Computed values

With r2SCAN+U, we obtain for Sr2CoWO6 in P21/c a shear modulus of 65.1 GPa, a Young's modulus of 170 GPa, a Poisson ratio of 0.31, a density of 6.83 g/cm³, a hydrostatic bulk modulus of 149 GPa and a universal anisotropy index of 0.22.